r2SCAN+SOC run on Cu2MgBa (R-3m), (11-20) slab, 4.5 Å film (remark: doubtful) finished: density of states N(E) averaged over approximately EF ± 0.2 eV = 0.372 states/eV per atom